## the reaction Mo((CH3)3CN)2(N(CH3)2)2* → Mo((CH3)3CN)2(N(CH3)2)* + N(CH3)2* on Mo(110) precovered with 11.4 Si per nm², 1.75 nm² cell
rev-vdW-DF2 results
remark: the surface itself rearranges
Mo-N distance in the transition state (breaking bond): 3.24 Å
magnitude of the transition state's imaginary frequency (rigid slab): 164 cm-1
net Bader charge on the adsorbate in the transition state: -1.98 e
zero-point correction to the forward barrier: -0.06 eV